{"formula": "orthorhombic Pd3Rb2Se4", "sg": "Fddd, No. 70", "case": "substitutional arsenic impurity at the selenium site (As_Se)", "xc": "r2SCAN+rVV10 with HSE06 band edges", "emission width at 300 K (electron capture at charge 0) [eV]": 0.25}